an O vacancy with added H near the interface of SiO2 on the polar faces of 4H-SiC (model 3), 0.8 Å into the amorphous SiO2 from interface 1, the Si face, (0001), of 4H-SiC against SiO2 | DFT-HSE06 (remark: one site in one model; its depth differs with its charge; not checked against measurements) | hydrogen binding energy (positive when bound, relative to the free atom) for a charge-conserving reaction at q = 0 1.30 eV | H binding energy Eb (free-atom reference, positive if bound, EF at the 4H-SiC CBM) 1.60 eV
C on Ga's site with added H near the interface of Si3N4 on the polar faces of GaN, 0.5 Å into the GaN from interface 1, the Ga face, (0001), of GaN against Si3N4 | DFT-r2SCAN (remark: one site in one model; not checked against measurements) | Eb vs. free H atom (EF = EV of GaN, positive when bound) 4.45 eV | H binding energy relative to the gas-phase atom (positive when bound, EF midway between the VBM and CBM of GaN) 3.26 eV
(C_O + H) near the a-SiO₂/a-InGaZnO₄ interface (model 2), d_int = 6.6 Å (in a-InGaZnO₄, from interface #1) | DFT-HSE06 (remark: one site in one model; includes a wider rearrangement of the stack; the passivant doesn't stay bonded at the defect; not checked against measurements) | hydrogen binding energy (positive when bound, relative to the free atom) for a charge-conserving reaction at q = 0 2.54 eV
C on O's site with added H near the interface of amorphous HfO2 on amorphous InGa3Zn2O8, 0.1 Å into the amorphous HfO2 from interface 1 | DFT-HSE06 (remark: one site in one model; not checked against measurements) | hydrogen binding energy (positive when bound, relative to the free atom) for a charge-conserving reaction at q = -1 3.86 eV
substitutional B on the Si site with added H near the Si₃N₄/Si(001) interface, located in Si, interface 1 at a distance of 0.7 Å | HISS (remark: one site in one model; includes a wider rearrangement of the stack; not checked against measurements) | hydrogen binding energy (positive when bound, relative to the free atom) for a charge-conserving reaction at q = +1 2.16 eV | hydrogen binding energy (positive when bound, relative to the free atom) for a charge-conserving reaction at q = 0 3.06 eV | hydrogen binding energy (positive when bound, relative to the free atom) for a charge-conserving reaction at q = -1 2.05 eV | dissociation energy to release a free H atom with the Fermi level at the VBM of Si (positive if bound) 2.56 eV | E_bind (isolated H atom reference, EF = EV + Eg/2 of Si, > 0 if bound) 3.06 eV | H detachment energy to a free atom (electron chemical potential at the Si conduction band bottom, positive if bound) 2.40 eV
vacant O site with H introduced at the defect near the boundary between Si₄O₅N₂ and (001)-oriented Si, d_int = 1.5 Å (in a-Si₄O₅N₂, from interface #1) | HISS (remark: one site in one model; the passivant doesn't stay bonded at the defect; its rebonding leaves an atom further out short of a bond; not checked against measurements) | hydrogen binding energy (positive when bound, relative to the free atom) for a charge-conserving reaction at q = 0 1.15 eV
S on Si's site with added H near the interface of SiO2 on Si0.75Ge0.25(001) strained to Si, located in Si₀.₇₅Ge₀.₂₅, interface 1 at a distance of 3.9 Å | HISS (remark: one site in one model; not checked against measurements) | hydrogen binding energy (positive when bound, relative to the free atom) for a charge-conserving reaction at q = +1 2.92 eV | hydrogen binding energy (positive when bound, relative to the free atom) for a charge-conserving reaction at q = 0 2.72 eV | Eb vs. free H atom (EF = EV of Si₀.₇₅Ge₀.₂₅, positive when bound) 2.85 eV | H binding energy relative to the gas-phase atom (positive when bound, EF midway between the VBM and CBM of Si₀.₇₅Ge₀.₂₅) 2.92 eV | H binding energy relative to the gas-phase atom (positive when bound, electron chemical potential at the Si₀.₇₅Ge₀.₂₅ CBM) 2.72 eV
O dangling bond (backed by one Si) with added H near the interface of SiO2 on Si(001) under 1.5% biaxial compression, d_int = 5.4 Å (in a-SiO₂, from interface #1) | HISS (remark: one site in one model; a nearby site is lower; a lower state of another sort isn't counted; a lower structure may be missing; the same calculation in HSE06 missed its lab check) | E_bind (isolated H atom reference, EF = EV + Eg/2 of Si, > 0 if bound) 4.93 eV | H detachment energy to a free atom (electron chemical potential at the Si conduction band bottom, positive if bound) 4.32 eV
As on Ga's site with added H near the interface of Al2O3 on cation-terminated In0.5Ga0.5As(001), 3.1 Å below interface 1 on the In₀.₅Ga₀.₅As side, top Al₂O₃/cation-terminated In₀.₅Ga₀.₅As(001) interface | DFT-r2SCAN (remark: one site in one model; the passivant doesn't stay bonded at the defect; not checked against measurements) | hydrogen binding energy (positive when bound, relative to the free atom) for a charge-conserving reaction at q = +1 2.10 eV | Eb vs. free H atom (EF = EV of In₀.₅Ga₀.₅As, positive when bound) 2.10 eV | H binding energy relative to the gas-phase atom (positive when bound, EF midway between the VBM and CBM of In₀.₅Ga₀.₅As) 2.10 eV | H binding energy relative to the gas-phase atom (positive when bound, electron chemical potential at the In₀.₅Ga₀.₅As CBM) 2.10 eV